First-principles data

We ran optB88-vdW//rev-vdW-DF2 on the reaction Rh(MeCp)(chd)(g) + 5/4 chd(g) → Rh(s) + 13/4 C6H6(g) + 11/4 H2(g) (chd: 1,3-cyclohexadiene) (remark: this method missed its lab check, putting depositions too far uphill) and found that its ΔE_elec of reaction is -0.82 eV, its thermodynamic driving force as ΔG of reaction at 200 °C, each gas at 1 bar is -3.61 eV, its thermodynamic driving force as ΔG of reaction at 300 °C, each gas at 1 bar is -4.08 eV and its thermodynamic driving force as ΔG of reaction at 400 °C, each gas at 1 bar is -4.54 eV.